DFT results

formula	symmetry	case	method	remark	surface energy γ [J m⁻²]
WP₄ (001) surface	C2/c	8.1 Å film	GGA-PBEsol	-	1.21
CuMn₄S₈ (001) surface	F4̄3m	4.6 Å film	GGA-PBEsol	not the ground state	0.40
IrRu₃ (112̄0) surface	P6̄m2	4.0 Å film	HSE	doubtful: it includes the strain energy of another functional's geometry	3.46
NbZr₂ (001) surface	P4/nmm	11.3 Å film	r²SCAN	-	1.51
V2Pd3	Cmcm	(100) surface, 13.5 Å film	MS-B86bl	doubtful: it includes the strain energy of another functional's geometry	1.46
SrMg4Ag2	P42/mnm	(001) surface, 9.1 Å film	vdW-DF-C09	doubtful: it includes the strain energy of another functional's geometry	1.05
IrFe₅ (010) surface	Cmmm	8.6 Å film	GGA-PBEsol	-	3.04
Al₂NiPtCo₂ (110) surface	P4mm	5.9 Å film	MACE-MPA-0 (machine-learned potential)	-	1.85
TiSc₄As₅ (110) surface	I4/m	11.9 Å film	SCAN+rVV10	doubtful: it includes the strain energy of another functional's geometry	1.30
NiPdSrSb₂ (100) surface	P4/nmm	4.5 Å film	GGA-PBEsol	-	0.75
CuHg2BS4	I-4	(100) surface, 8.2 Å film	PET-OMAD-S (machine-learned potential)	-	0.68
T-NbYO₄ (001) surface	-	13.6 Å film	r²SCAN	-	1.00